First-principles data

## fcc gold
r2SCAN+rVV10 results
mean surface energy of the equilibrium shape: 1.297 J/m²
share of the equilibrium shape on its main form of face: 44 %
flatness of the equilibrium shape: 1
elongation of the equilibrium shape: 1
sphericity of the equilibrium shape: 0.96
formation energy of a 5 nm particle: 0.176 eV per atom
experiment: mean surface energy 1.41 J/m² (near melting point)

## AlPt3Fe2 [P4/mmm, tetragonal]
r²SCAN results
mean surface energy of the equilibrium shape: 1.73 J/m²
flatness of the equilibrium shape: 1.04
elongation of the equilibrium shape: 1
sphericity of the equilibrium shape: 0.91
formation energy of a 5 nm particle: -0.384 eV per atom

## orthorhombic calcium zirconate [Pnma, orthorhombic]
r²SCAN results
mean surface energy of the equilibrium shape: 1.36 J/m²
share of the equilibrium shape on its main form of face: 43 %
flatness of the equilibrium shape: 1.01
elongation of the equilibrium shape: 1.04
sphericity of the equilibrium shape: 0.94
formation energy of a 5 nm particle: -3.455 eV per atom

## TaZr2B6 [P6/mmm, hexagonal]
r²SCAN results
mean surface energy of the equilibrium shape: 2.573 J/m²
elongation of the equilibrium shape: 1
sphericity of the equilibrium shape: 0.92

## CuPd7 [Fm-3m, cubic]
GGA-PBEsol results
mean surface energy of the equilibrium shape: 1.80 J/m²
share of the equilibrium shape on its main form of face: 55.2 %
flatness of the equilibrium shape: 1
elongation of the equilibrium shape: 1
sphericity of the equilibrium shape: 0.94
formation energy of a 5 nm particle: 0.169 eV per atom

## post-perovskite RhCaO3
GGA-PBEsol results
mean surface energy of the equilibrium shape: 1.243 J/m²
share of the equilibrium shape on its main form of face: 46 %
flatness of the equilibrium shape: 1.11
elongation of the equilibrium shape: 1.12
formation energy of a 5 nm particle: -1.671 eV per atom

## face-centered cubic palladium
r²SCAN results
mean surface energy of the equilibrium shape: 1.645 J/m²
share of the equilibrium shape on its main form of face: 50 %
flatness of the equilibrium shape: 1
elongation of the equilibrium shape: 1
sphericity of the equilibrium shape: 0.95
formation energy of a 5 nm particle: 0.195 eV per atom
experiment: mean surface energy 2.1 J/m² (fcc)

## IrNiZr [Imma, orthorhombic]
r²SCAN results
mean surface energy of the equilibrium shape: 2.25 J/m²
share of the equilibrium shape on its main form of face: 17 %
flatness of the equilibrium shape: 1.01
elongation of the equilibrium shape: 1.01
sphericity of the equilibrium shape: 0.98
formation energy of a 5 nm particle: -0.405 eV per atom

## Hf2Ta3Si4 [Pnma]
r²SCAN results
mean surface energy of the equilibrium shape: 2.22 J/m²
share of the equilibrium shape on its main form of face: 16 %
flatness of the equilibrium shape: 1.072
elongation of the equilibrium shape: 1.02
sphericity of the equilibrium shape: 0.96
formation energy of a 5 nm particle: -0.513 eV per atom

## GaTcTi [P-3m1, trigonal]
r²SCAN results
mean surface energy of the equilibrium shape: 1.876 J/m²
share of the equilibrium shape on its main form of face: 37 %
flatness of the equilibrium shape: 1.15
elongation of the equilibrium shape: 1
sphericity of the equilibrium shape: 0.94
formation energy of a 5 nm particle: -0.190 eV per atom

## ordered Hf0.5Zr0.5 [P-6m2, hexagonal]
r²SCAN results
mean surface energy of the equilibrium shape: 1.98 J/m²
share of the equilibrium shape on its main form of face: 29 %
flatness of the equilibrium shape: 1.068
elongation of the equilibrium shape: 1
sphericity of the equilibrium shape: 0.97
formation energy of a 5 nm particle: 0.331 eV per atom

## Ni2LiF5 [Cmcm, orthorhombic]
r²SCAN results
mean surface energy of the equilibrium shape: 0.529 J/m²
share of the equilibrium shape on its main form of face: 49 %
flatness of the equilibrium shape: 1.32
elongation of the equilibrium shape: 1.09
sphericity of the equilibrium shape: 0.87
formation energy of a 5 nm particle: -2.368 eV per atom

## SnLa2O5 [Pnma, orthorhombic]
r²SCAN results
mean surface energy of the equilibrium shape: 0.91 J/m²
share of the equilibrium shape on its main form of face: 53 %
flatness of the equilibrium shape: 1.2
elongation of the equilibrium shape: 1.22
sphericity of the equilibrium shape: 0.88
formation energy of a 5 nm particle: -2.910 eV per atom

## In2Mg3Sc3 [P4/mmm, tetragonal]
r2SCAN+rVV10 results
mean surface energy of the equilibrium shape: 1.095 J/m²
flatness of the equilibrium shape: 1.26
elongation of the equilibrium shape: 1
sphericity of the equilibrium shape: 0.92
formation energy of a 5 nm particle: -0.102 eV per atom

## InCuTi2 [P4/mmm, tetragonal]
r2SCAN+rVV10 results
mean surface energy of the equilibrium shape: 1.78 J/m²
share of the equilibrium shape on its main form of face: 39 %
flatness of the equilibrium shape: 1
elongation of the equilibrium shape: 1.15
sphericity of the equilibrium shape: 0.95
formation energy of a 5 nm particle: 0.051 eV per atom

## Sc3CsTe4 [P-3m1, trigonal]
r²SCAN results
mean surface energy of the equilibrium shape: 0.40 J/m²
share of the equilibrium shape on its main form of face: 40 %
flatness of the equilibrium shape: 1.194
elongation of the equilibrium shape: 1
sphericity of the equilibrium shape: 0.89
formation energy of a 5 nm particle: -1.298 eV per atom

## In2Sc3Te6 [C2/m, monoclinic]
r²SCAN results
mean surface energy of the equilibrium shape: 0.22 J/m²
share of the equilibrium shape on its main form of face: 52 %
flatness of the equilibrium shape: 2.608
elongation of the equilibrium shape: 1.04
sphericity of the equilibrium shape: 0.76
formation energy of a 5 nm particle: -1.002 eV per atom

## Zr2YN3 [P-3m1, trigonal]
r²SCAN results
mean surface energy of the equilibrium shape: 1.45 J/m²
share of the equilibrium shape on its main form of face: 99 %
flatness of the equilibrium shape: 1
elongation of the equilibrium shape: 1
sphericity of the equilibrium shape: 0.81
formation energy of a 5 nm particle: -1.785 eV per atom

## MgWN2 [P63/mmc]
r²SCAN results
mean surface energy of the equilibrium shape: 2.82 J/m²
share of the equilibrium shape on its main form of face: 38 %
flatness of the equilibrium shape: 1.04
elongation of the equilibrium shape: 1
sphericity of the equilibrium shape: 0.95
formation energy of a 5 nm particle: -0.861 eV per atom

## Zn4Ti [R-3m, rhombohedral]
r2SCAN+rVV10 results
mean surface energy of the equilibrium shape: 1.376 J/m²
elongation of the equilibrium shape: 1
formation energy of a 5 nm particle: 0.085 eV per atom

## GaCoY [Pnma, orthorhombic]
GGA-PBEsol results
mean surface energy of the equilibrium shape: 1.445 J/m²
share of the equilibrium shape on its main form of face: 40 %
flatness of the equilibrium shape: 1
elongation of the equilibrium shape: 1.21
sphericity of the equilibrium shape: 0.93
formation energy of a 5 nm particle: -0.327 eV per atom

## Gd3Si2O8Br [Pnma, orthorhombic]
r²SCAN results
mean surface energy of the equilibrium shape: 1.00 J/m²
share of the equilibrium shape on its main form of face: 32 %
flatness of the equilibrium shape: 1.07
elongation of the equilibrium shape: 1.04
sphericity of the equilibrium shape: 0.909
formation energy of a 5 nm particle: -3.272 eV per atom

## Mo2Nb3Ta2 [I4/mmm, tetragonal]
r²SCAN results
mean surface energy of the equilibrium shape: 2.65 J/m²
flatness of the equilibrium shape: 1.03
elongation of the equilibrium shape: 1
sphericity of the equilibrium shape: 0.95
formation energy of a 5 nm particle: 0.257 eV per atom

## BiSnLa [P4/nmm, tetragonal]
r2SCAN+rVV10 results
mean surface energy of the equilibrium shape: 0.65 J/m²
flatness of the equilibrium shape: 1.09
elongation of the equilibrium shape: 1
formation energy of a 5 nm particle: -0.576 eV per atom